r2SCAN with spin–orbit coupling predicts that hole-type charge carriers in monoclinic TaAs2 (C2/m) (remark: The undoped crystal's own electrons and holes change the coefficient by 10 μV/K or more up to 10²⁰ per cm³ at 300 K, up to 10²⁰ at 600 K and up to 10²¹ at 900 K, and the second set's often at heavier doping and lower temperature too. Those values, of which some even have their sign reversed, hang on the overlap, and on giving electrons and holes the same relaxation time. r2SCAN can close a real gap. HSE06 gives these bands no gap) has a S (300 K, doping 1e+18 cm⁻³) of 2 μV K⁻¹, a S (300 K, doping 1e+19 cm⁻³) of 4 μV K⁻¹, a S (300 K, doping 1e+20 cm⁻³) of 20 μV K⁻¹ and a S (300 K, doping 1e+21 cm⁻³) of 30 μV K⁻¹. r2SCAN with spin–orbit coupling gives electron carriers in orthorhombic LiCl·H2O (Cmcm) a S (300 K, doping 1e+18 cm⁻³) of -398 μV K⁻¹, a S (300 K, doping 1e+19 cm⁻³) of -208 μV K⁻¹ and a S (300 K, doping 1e+20 cm⁻³) of -66 μV K⁻¹. r2SCAN with spin–orbit coupling predicts that holes in PdTeI2 (P-1) (remark: The undoped crystal's own electrons and holes change the coefficient by 10 μV/K or more up to 10¹⁸ per cm³ at 300 K, up to 10²⁰ at 600 K and up to 10²⁰ at 900 K, and the second set's often at heavier doping and lower temperature too. Those values, of which some even have their sign reversed, hang on the gap, and on giving electrons and holes the same relaxation time. r2SCAN usually makes a gap too narrow. HSE06 gives these bands a gap of 0.49 eV) has a S (300 K, doping 1e+18 cm⁻³) of 172 μV K⁻¹, a S (300 K, doping 1e+19 cm⁻³) of 294 μV K⁻¹, a S (300 K, doping 1e+20 cm⁻³) of 132 μV K⁻¹ and a S (300 K, doping 1e+21 cm⁻³) of 64 μV K⁻¹. r2SCAN with spin–orbit coupling gives electron carriers in orthorhombic LiMo2O5(AsO4) (Pmmn) a S (300 K, doping 1e+18 cm⁻³) of -668 μV K⁻¹, a S (300 K, doping 1e+19 cm⁻³) of -470 μV K⁻¹, a S (300 K, doping 1e+20 cm⁻³) of -273 μV K⁻¹ and a S (300 K, doping 1e+21 cm⁻³) of -92 μV K⁻¹. r2SCAN with spin–orbit coupling gives electron carriers in tetragonal BaCdPF (P4/nmm) a S (300 K, doping 1e+18 cm⁻³) of -374 μV K⁻¹, a S (300 K, doping 1e+19 cm⁻³) of -187 μV K⁻¹ and a S (300 K, doping 1e+20 cm⁻³) of -59 μV K⁻¹. HSE06 with spin–orbit coupling predicts that electron carriers in hexagonal RbZnBe3F9 (P-6c2) has a S (300 K, doping 1e+18 cm⁻³) of -430 μV K⁻¹, a S (300 K, doping 1e+19 cm⁻³) of -236 μV K⁻¹ and a S (300 K, doping 1e+20 cm⁻³) of -78 μV K⁻¹. HSE06 with spin–orbit coupling gives hole-type charge carriers in α-Bi2O3 (P21/c) a S (300 K, doping 1e+18 cm⁻³) of 579 μV K⁻¹, a S (300 K, doping 1e+19 cm⁻³) of 382 μV K⁻¹, a S (300 K, doping 1e+20 cm⁻³) of 193 μV K⁻¹ and a S (300 K, doping 1e+21 cm⁻³) of 66 μV K⁻¹. HSE06 with spin–orbit coupling gives holes in vacancy-ordered double perovskite Cs2TeBr6 (Fm-3m) a S (300 K, doping 1e+18 cm⁻³) of 696 μV K⁻¹, a S (300 K, doping 1e+19 cm⁻³) of 498 μV K⁻¹, a S (300 K, doping 1e+20 cm⁻³) of 299 μV K⁻¹ and a S (300 K, doping 1e+21 cm⁻³) of 95 μV K⁻¹.